DFT results

At the r²SCAN level, Ru$_{2}$SbAs$_{3}$ in Pm, monoclinic (remark: signs depend on the cell's orientation) shows a frequency-doubling coefficient d$_{11}$ of 91.8 pm/V, a frequency-doubling coefficient d$_{31}$ of 33.0 pm/V, a frequency-doubling coefficient d$_{13}$ of -32.1 pm/V, a frequency-doubling coefficient d$_{32}$ of 26.6 pm/V, a frequency-doubling coefficient d$_{33}$ of 25.7 pm/V and a frequency-doubling coefficient d$_{12}$ of -12.2 pm/V.
At the r²SCAN level, SiSeS in Ima2, orthorhombic (remark: signs depend on the cell's orientation) shows a frequency-doubling coefficient d$_{32}$ of 1.05 pm/V, a frequency-doubling coefficient d$_{33}$ of -0.55 pm/V and a frequency-doubling coefficient d$_{31}$ of -0.33 pm/V.
According to r²SCAN, InGaN$_{2}$ in Pmc2$_{1}$, orthorhombic (remark: signs depend on the cell's orientation) has a frequency-doubling coefficient d$_{31}$ of -10.9 pm/V, a frequency-doubling coefficient d$_{33}$ of -1.87 pm/V and a frequency-doubling coefficient d$_{32}$ of 0.91 pm/V.
According to r²SCAN, CuAlTe2 in I-42d (remark: signs depend on the cell's orientation) has a frequency-doubling coefficient d$_{14}$ of 34.8 pm/V.